With TASK on r2SCAN geometries, we obtain for MgZnO2 (Pmc21) with Ga replacing 12.5% of the Mg atoms, i.e. 2.6×10²¹ Ga atoms per cm³ (ordered alloy, neutral dopants in a periodic supercell, undoped r2SCAN lattice parameters, without SOC) (remark: not checked against measurements) a Fermi level relative to the conduction band minimum of the undoped host at the same electron concentration with a jellium background of 1.511 eV. Calculations on a defect pair of Sn incorporated on the Hf sublattice and S incorporated on the O sublattice in monoclinic HfO2 (space group P21/c) (charge +1, spin 1/2, on the O site with 3 Hf at a mean 2.08 Å, about C1 symmetry, nucleus: O with 2 Hf at 2.08 to 2.09 Å, 1 Sn at 2.22 Å and 1 S at 2.37 Å, 2.37 Å from the atom with the most spin) with HSE (remark: this charge is never the stable one) yield a principal component of A(¹⁷O) with the smallest absolute value of -0.49 MHz, a ¹⁷O principal hyperfine coupling constant (middle by magnitude) of 0.79 MHz, a ¹⁷O HFC principal value A_ii (greatest in magnitude) of -175 MHz and a core contribution to the ¹⁷O Fermi contact term of 50.5 MHz. With RPBE//rev-vdW-DF2, we obtain for the reaction MoCl5* + SiH3* → MoCl4* + SiH3Cl* on Si-terminated Mo5Si3(110) (remark: this method puts whole depositions too far uphill; a bond is so stretched that an adsorbate may be little more than its pieces) a Δ_rE for separately adsorbed species of -0.45 eV. Calculations on the homogeneous gas reaction in which Mo(CH3)2F4 and Al(CH3)3 swap ligands to yield Mo(CH3)3F3 and Al(CH3)2F with PBE0-D3(BJ)//ωB97X-D3(BJ) (remark: not checked against measurements; a lower saddle may exist) yield an enthalpy of the singlet transition state relative to the separated reactants at 298 K of -29.3 kJ/mol.